Computed values

CaInPuCl6 (P-31c) by r2SCAN+rVV10 shifted to the HSE06 gap => direct absorption onset at α = 1 μm⁻¹ 3.46 eV, calculated E_onset − Eg 0.27 eV, direct absorption onset at α = 10 μm⁻¹ 5.66 eV, α at 589 nm (direct transitions only) 0.00 per μm, photovoltaic efficiency limit of a 0.5 μm film from direct optical transitions 0.7 %
C34H28O2 (P-1) by r2SCAN+rVV10 shifted to the HSE06 gap => direct absorption onset at α = 1 μm⁻¹ 3.97 eV, calculated E_onset − Eg 0.00 eV, direct absorption onset at α = 10 μm⁻¹ 4.67 eV, α at 589 nm (direct transitions only) 0.00 per μm, photovoltaic efficiency limit of a 0.5 μm film from direct optical transitions 0.0 %
TlPdInF6 (C2) by r2SCAN shifted to the HSE06 gap => direct absorption onset at α = 1 μm⁻¹ 3.51 eV, calculated E_onset − Eg 0.04 eV, direct absorption onset at α = 10 μm⁻¹ 4.92 eV, α at 589 nm (direct transitions only) 0.00 per μm, photovoltaic efficiency limit of a 0.5 μm film from direct optical transitions 0.6 %
Rb4ZnSi2O7 (P-1) by r2SCAN shifted to the HSE06 gap => direct absorption onset at α = 1 μm⁻¹ 5.55 eV, calculated E_onset − Eg 1.31 eV, direct absorption onset at α = 10 μm⁻¹ 6.41 eV, α at 589 nm (direct transitions only) 0.00 per μm, photovoltaic efficiency limit of a 0.5 μm film from direct optical transitions 0.0 %
KTl2PaF8 (I-4m2) by r2SCAN shifted to the HSE06 gap => direct absorption onset at α = 1 μm⁻¹ 4.60 eV, calculated E_onset − Eg 0.04 eV, direct absorption onset at α = 10 μm⁻¹ 4.65 eV, α at 589 nm (direct transitions only) 0.00 per μm, photovoltaic efficiency limit of a 0.5 μm film from direct optical transitions 0.0 %
Rb2GeF4 (Cmcm) by r2SCAN shifted to the HSE06 gap => direct absorption onset at α = 1 μm⁻¹ 3.91 eV, calculated E_onset − Eg 0.13 eV, direct absorption onset at α = 10 μm⁻¹ 3.91 eV, α at 589 nm (direct transitions only) 0.00 per μm, photovoltaic efficiency limit of a 0.5 μm film from direct optical transitions 0.1 %
LiBaNpF8 (I-4) by r2SCAN shifted to the HSE06 gap => direct absorption onset at α = 1 μm⁻¹ 3.41 eV, calculated E_onset − Eg 0.34 eV, direct absorption onset at α = 10 μm⁻¹ 5.33 eV, α at 589 nm (direct transitions only) 0.00 per μm, photovoltaic efficiency limit of a 0.5 μm film from direct optical transitions 0.5 %
AgInW2O8 (C2/c) by r2SCAN shifted to the HSE06 gap => direct absorption onset at α = 1 μm⁻¹ 3.38 eV, calculated E_onset − Eg 0.09 eV, direct absorption onset at α = 10 μm⁻¹ 3.79 eV, α at 589 nm (direct transitions only) 0.00 per μm, photovoltaic efficiency limit of a 0.5 μm film from direct optical transitions 1.7 %